{"compound": "diamond cubic Si", "method": "SCC-DFTB (tight binding)", "ΔE relative to the 2H diamond structure [meV/atom]": -9.84}